Computed values

An ordered monolayer of the thiol C12H23F3S (R-SH → RS* + H*, R = 12,12,12-trifluorododecyl, H* on a surface anion) on uncoated wurtzite-phase ZnO (10-10) (2.98 molecules per nm², 1 per cell) was studied in BEEF-vdW on rev-vdW-DF2 geometries (remark: not checked against measurements), where its reaction energy per molecule relative to the uncoated surface and gas-phase molecules (negative = favorable) equals -2.53 eV.

An ordered monolayer of the thiol C8H18S (R-SH → RS* + ½ H2, R = octyl) on pristine (110) facet of Cu (3.72 molecules per nm², 1 per cell) was studied in optB88-vdW on rev-vdW-DF2 geometries (remark: not checked against measurements; without the metal adatoms that real thiolates bind; a thicker slab binds a little more weakly), where its reaction energy per molecule relative to the uncoated surface and gas-phase molecules (negative = favorable) equals -2.30 eV.

An ordered monolayer of the amine C10H6F17N (R-NH2 → RNH2*, R = 1H,1H,2H,2H-perfluorodecyl) on bare monoclinic ZrO2(001) (2.48 molecules per nm², 2 per cell) was studied in r2SCAN+rVV10 on rev-vdW-DF2 geometries (remark: not checked against measurements; the surface may rebuild to a lower form; includes a rearrangement of the surface), where its reaction energy per molecule relative to the uncoated surface and gas-phase molecules (negative = favorable) equals -2.41 eV.

An ordered monolayer of the carboxylic acid C13H23F3O2 (R-COOH → RCOO* + ½ H2, R = 12,12,12-trifluorododecyl) on pristine (111) facet of Rh (4.02 molecules per nm², 1 per cell) was studied in BEEF-vdW on rev-vdW-DF2 geometries (remark: not checked against measurements), where its reaction energy per molecule relative to the uncoated surface and gas-phase molecules (negative = favorable) equals -1.48 eV and its bare-surface work function Φ0 equals 5.36 eV.

Within optB88-vdW on rev-vdW-DF2 geometries, an ordered monolayer of the thiol C7H8S (R-SH → RS* + H*, R = benzyl, H* on a surface anion) on adsorbate-free AlN(10-10) (2.59 molecules per nm², 2 per cell) (remark: not checked against measurements) is found to have a reaction energy per molecule relative to the uncoated surface and gas-phase molecules (negative = favorable) of -3.70 eV.

An ordered monolayer of the phosphonic acid C18H39O3P (R-PO(OH)2 → RPO3* + H2, R = octadecyl) on pristine (111) facet of Ag (3.47 molecules per nm², 1 per cell) was studied in optB88-vdW on rev-vdW-DF2 geometries (remark: not checked against measurements), where its reaction energy per molecule relative to the uncoated surface and gas-phase molecules (negative = favorable) equals -2.10 eV.

Within optB88-vdW on rev-vdW-DF2 geometries, an ordered monolayer of the carboxylic acid C12H22O2 (R-COOH → RCOO* + H*, R = undec-10-enyl, H* on a surface anion) on pristine (110) surface of rutile TiO2 (2.61 molecules per nm², 1 per cell) (remark: not checked against measurements; sensitive to the slab's thickness) is found to have a reaction energy per molecule relative to the uncoated surface and gas-phase molecules (negative = favorable) of -2.92 eV.

Within BEEF-vdW on rev-vdW-DF2 geometries, an ordered monolayer of the thiol C18H38S (R-SH → RS* + H*, R = octadecyl, H* on a surface anion) on clean α-Al2O3(0001) surface (5.11 molecules per nm², 1 per cell) (remark: not checked against measurements) is found to have a reaction energy per molecule relative to the uncoated surface and gas-phase molecules (negative = favorable) of -2.08 eV.

Within r2SCAN+rVV10 on rev-vdW-DF2 geometries, an ordered monolayer of the amine C18H39N (R-NH2 → RNH2*, R = octadecyl) on bare tetragonal SrTiO3(001), TiO2-ended (3.3 molecules per nm², 1 per cell) (remark: not checked against measurements) is found to have a reaction energy per molecule relative to the uncoated surface and gas-phase molecules (negative = favorable) of -2.73 eV.

Within BEEF-vdW on rev-vdW-DF2 geometries, an ordered monolayer of C6H6O (R-OH → RO* + ½ H2, R = phenyl) on adsorbate-free TiN(100) (4.48 molecules per nm², 2 per cell) (remark: not checked against measurements) is found to have a reaction energy per molecule relative to the uncoated surface and gas-phase molecules (negative = favorable) of -1.41 eV and a bare-surface work function Φ0 of 3.14 eV.

An ordered monolayer of the phosphonic acid C11H26NO3P (R-PO(OH)2 → RPO3H* + ½ H2, R = 11-aminoundecyl) on pristine (111) facet of Au (3.92 molecules per nm², 2 per cell) was studied in rev-vdW-DF2 (remark: not checked against measurements; without the herringbone reconstruction), where its reaction energy per molecule relative to the uncoated surface and gas-phase molecules (negative = favorable) equals -1.34 eV, its ΔE_rxn per unit area (vs uncoated surface + gas, negative if exothermic) equals -5.2 eV/nm² and its bare-surface work function Φ0 equals 5.49 eV.

An ordered monolayer of the carboxylic acid C13H26O2 (R-COOH → RCOO* + H*, R = dodecyl, H* on a surface anion) on bare rutile SnO2(110) (3.11 molecules per nm², 2 per cell) was studied in rev-vdW-DF2 (remark: not checked against measurements; sensitive to the slab's thickness), where its reaction energy per molecule relative to the uncoated surface and gas-phase molecules (negative = favorable) equals -3.23 eV and its ΔE_rxn per unit area (vs uncoated surface + gas, negative if exothermic) equals -10.0 eV/nm².